DFT results

PET-MAD-S 1.6+D3(BJ) (machine-learned potential) run on BiLi₃Se₃ (space group R3c) finished: mean atomic volume = 22.1 A^3/atom
MACE-MPA-0 (machine-learned potential) run on Cu2InGaO4 (space group P-3m1), -1.2% biaxial strain in the (0001) plane finished: mean atomic volume = 12.7 A^3/atom